{"compound": "reaction Ru(PF3)* → Ru* + PF3* on Ru(0001) precovered with 5.9 CO per nm²", "system": "slab cell with a surface area of 1.02 nm²", "method": "r2SCAN+rVV10//rev-vdW-DF2", "remark": "the same calculation in rev-vdW-DF2 missed its lab check on clean surfaces' barriers; the clean surface's value is doubtful", "energy of the transition state less that on the clean surface, both relative to the gas [eV]": 0.17}
{"compound": "the reaction Al(Me-amd)* → Al* + Me-amd* on Al-terminated θ-CuAl2(001) precovered with 10.9 Al per nm²", "system": "1.46 nm² cell, Me-amd: N,N'-dimethylacetamidinate", "method": "optB88-vdW//rev-vdW-DF2", "remark": "the same calculation in rev-vdW-DF2 missed its lab check on clean surfaces' barriers; the saddle has no imaginary mode on a rigid slab; the surface itself rearranges", "energy of the transition state less that on the clean surface, both relative to the gas [eV]": 0.08}
{"compound": "reaction Ir(EtCp)(cod)* → Ir(EtCp)* + cod* on Ir(111) precovered with 7.4 O per nm²", "system": "1.61 nm² cell, cod: 1,5-cyclooctadiene", "method": "optB88-vdW//rev-vdW-DF2", "remark": "the same calculation in rev-vdW-DF2 missed its lab check on clean surfaces' barriers; DFT didn't follow the whole path; it binds differently on the clean surface; the clean surface's value is doubtful", "energy of the transition state less that on the clean surface, both relative to the gas [eV]": -0.08}
{"compound": "reaction Mo(C6H6)* → Mo(cyclo[CCHCHCHCHCH])* + H* on Si-terminated tetragonal MoSi2(112) precovered with 9.7 Si per nm²", "system": "slab cell with a surface area of 1.24 nm²", "method": "r2SCAN+rVV10//rev-vdW-DF2", "remark": "the same calculation in rev-vdW-DF2 missed its lab check on clean surfaces' barriers; the layer has a lower arrangement that the search missed; the barrier may be far too high, as the path may not begin at the reactant's lowest pose; the surface itself rearranges; counts from the reactant's rearranged layer; the top may be too high, as its layer is in a higher form than the reactant's; the barrier may be too low, as DFT didn't follow the whole path; it binds differently on the clean surface", "energy of the transition state less that on the clean surface, both relative to the gas [eV]": 0.55}
{"compound": "BH3* + F* → BH2* + HF* over Mo(110) at an F precoverage of 10.7 per nm²", "system": "slab cell with a surface area of 1.12 nm²", "method": "rev-vdW-DF2", "remark": "this method missed its lab check on clean surfaces' barriers; the layer has a lower arrangement that the search missed; the layer rearranges into a higher form than its reference, and a lower one may exist", "energy of the transition state less that on the clean surface, both relative to the gas [eV]": 0.60}
{"compound": "reaction Rh(acac)3* → Rh(CH3C(O)CHC(CH2)O)(acac)2* + H* on Rh(111) precovered with 3.8 CO per nm²", "system": "1.57 nm² cell, acac: acetylacetonate", "method": "RPBE//rev-vdW-DF2", "remark": "the barrier may be too high, as the path starts above the reactants' lowest state", "energy of the transition state less that on the clean surface, both relative to the gas [eV]": -0.26}
{"compound": "reaction Co(tmeda)Cl* → CoCl* + tmeda* on Co/Si-terminated CoSi(100) precovered with 15.4 Si per nm²", "system": "1.56 nm² cell, tmeda: tetramethylethylenediamine", "method": "RPBE//rev-vdW-DF2", "remark": "the saddle has no imaginary mode on a rigid slab; the surface itself rearranges; the layer is metastable; a lower path, on which other bonds change too, may exist; DFT didn't follow the whole path; the saddle is mainly another motion than the bond's breaking; it binds differently on the clean surface; the clean surface's cell may differ in width", "energy of the transition state less that on the clean surface, both relative to the gas [eV]": -0.14}
{"compound": "Si2Cl6* → SiCl2SiCl3* + Cl* on Si-precovered Ni/Si-terminated NiSi(111) (2.6 Si/nm²)", "system": "slab cell with a surface area of 1.16 nm²", "method": "optB88-vdW//rev-vdW-DF2", "remark": "the same calculation in rev-vdW-DF2 missed its lab check on clean surfaces' barriers; it binds differently on the clean surface", "energy of the transition state less that on the clean surface, both relative to the gas [eV]": -0.03}
{"compound": "transfer of one hydrogen atom from AlH(CH3)2* to the surface, leaving Al(CH3)2*, on NiAl(110) (Al/Ni-terminated, 8.5 preadsorbed CO/nm²)", "system": "slab cell with a surface area of 0.94 nm²", "method": "optB88-vdW//rev-vdW-DF2", "remark": "the same calculation in rev-vdW-DF2 missed its lab check on clean surfaces' barriers; it binds differently on the clean surface", "energy of the transition state less that on the clean surface, both relative to the gas [eV]": 0.89}